Pt3Ni2Au (P4/mmm); DFT (PBEsol) (remark: without LO-TO splitting); maximum zone-center phonon frequency (no LO-TO splitting) 247 1/cm
GaAl₂P₂Sb (I4̄m2); PET-OMat-S (machine-learned potential) (remark: without LO-TO splitting); maximum zone-center phonon frequency (no LO-TO splitting) 393 1/cm
HfZrSn (P-62m); PET-OMat-S (machine-learned potential) (remark: without LO-TO splitting); maximum zone-center phonon frequency (no LO-TO splitting) 218 1/cm
Ti₃Mo₃Ge₂Si (P6̄2m); DFT (PBEsol) (remark: without LO-TO splitting); maximum zone-center phonon frequency (no LO-TO splitting) 456 1/cm
Mg₂YAg (F4̄3m); DFT (PBEsol) (remark: without LO-TO splitting); maximum zone-center phonon frequency (no LO-TO splitting) 249 1/cm
CsVSSe2 (P-1); DFT (PBEsol) (remark: without LO-TO splitting); maximum zone-center phonon frequency (no LO-TO splitting) 467 1/cm
ordered In₀.₅Ga₀.₅Se (Imm2); SevenNet-l3i5+D3(BJ) (machine-learned potential) (remark: without LO-TO splitting); maximum zone-center phonon frequency (no LO-TO splitting) 265 1/cm
Hf₃Ir₃GaGe₂ (P6̄2m); PET-OMAD-S (machine-learned potential) (remark: without LO-TO splitting); maximum zone-center phonon frequency (no LO-TO splitting) 269 1/cm
LaRuIn (P6̄2m); PET-OMAD-S (machine-learned potential) (remark: without LO-TO splitting); maximum zone-center phonon frequency (no LO-TO splitting) 175 1/cm
KNa₂P (Pmmn); DFT (PBEsol) (remark: without LO-TO splitting); maximum zone-center phonon frequency (no LO-TO splitting) 229 1/cm
trinickel boride (I4̄); DFT (PBEsol) (remark: without LO-TO splitting); maximum zone-center phonon frequency (no LO-TO splitting) 547 1/cm
RuIrO₄ (I4₁md); SevenNet-0 (machine-learned potential) (remark: without LO-TO splitting); maximum zone-center phonon frequency (no LO-TO splitting) 632 1/cm
InGa₃Al₂P₆ (C2); DFT (PBEsol) (remark: without LO-TO splitting); maximum zone-center phonon frequency (no LO-TO splitting) 440 1/cm
Au₂Cu₃Al₂ (C2/m); PET-OMAD-S (machine-learned potential) (remark: without LO-TO splitting); maximum zone-center phonon frequency (no LO-TO splitting) 335 1/cm
FeNi₅ (P4/mmm); DFT (PBEsol) (remark: without LO-TO splitting); maximum zone-center phonon frequency (no LO-TO splitting) 298 1/cm
Ti₅TaIn₄ (P4/mmm); PET-OMat-S (machine-learned potential) (remark: without LO-TO splitting); maximum zone-center phonon frequency (no LO-TO splitting) 226 1/cm
Ga₂Ti₂O₇ (P2₁/c); DFT (PBEsol) (remark: without LO-TO splitting); maximum zone-center phonon frequency (no LO-TO splitting) 994 1/cm
BaCuSi (P2₁3); PET-MAD-S 1.6 (machine-learned potential) (remark: without LO-TO splitting); maximum zone-center phonon frequency (no LO-TO splitting) 294 1/cm
TiBi₄ (C2/c); PET-MAD-S 1.6 (machine-learned potential) (remark: without LO-TO splitting); maximum zone-center phonon frequency (no LO-TO splitting) 239 1/cm
Nb₂Mo₃ (C2/m); DFT (PBEsol) (remark: without LO-TO splitting); maximum zone-center phonon frequency (no LO-TO splitting) 256 1/cm
Sr₄PbS₅ (I4/m); DFT (PBEsol) (remark: without LO-TO splitting); maximum zone-center phonon frequency (no LO-TO splitting) 222 1/cm
Mg₃RhAg₂ (P4/mmm); PET-MAD-S 1.6 (machine-learned potential) (remark: without LO-TO splitting); maximum zone-center phonon frequency (no LO-TO splitting) 323 1/cm
IrAlO₄ (Cmmm); DFT (PBEsol) (remark: without LO-TO splitting); maximum zone-center phonon frequency (no LO-TO splitting) 818 1/cm
AgSnCrSe3 (Cmcm); PET-OMat-S (machine-learned potential) (remark: without LO-TO splitting); maximum zone-center phonon frequency (no LO-TO splitting) 254 1/cm